DFT results

Within r²SCAN, Pt on Si's site next to interstitial O in diamond cubic Si [Fd-3m] (net spin 0 μB at charge 0 and 1 μB at charge -1) (remark: this method missed its lab check) is found to have a transition level above valence band (0/-1) of 0.71 eV and a transition level below conduction band (0/-1) of 0.06 eV.
Within r²SCAN, the In_Hf-Lu_Hf complex in monoclinic hafnium oxide [P21/c, #14] (net magnetization 0 μB (q = 0), 1 μB (q = -1)) (remark: one charge is never the lowest (negative U); this method missed its lab check) is found to have a transition level above valence band (0/-1) of 0.59 eV and a transition level below conduction band (0/-1) of 4.00 eV.
Within HISS, the Sc_Hf-V_O complex in ordered Hf0.5Zr0.5O2 [Pc, #7] (O site, 2 Hf + 1 Zr neighbours at a mean 2.11 Å, net moment 1 μB at charge -2 and 0 μB at charge -3, metastable form at charge -2) (remark: the pair isn't bound at some charges; this method missed its lab check) is found to have a transition level above valence band (-2/-3) of 5.90 eV and a transition level below conduction band (-2/-3) of 0.59 eV.